X1-Lu2SiO5, Se_O center (site 2 of 5), 1 in 20 by SevenNet-l3i5 (machine-learned potential) => energy of substitution 4.85 eV